Calculated properties

| Formula | Space group | Method | Volume [Å³ per atom] |
|---|---|---|---|
| HfTiW₂Si₄ | Pmmm | MACE-MPA-0 (machine-learned potential) | 15.0 |
| Ru₈Sn | I4/mmm | DFT (PBEsol) | 14.1 |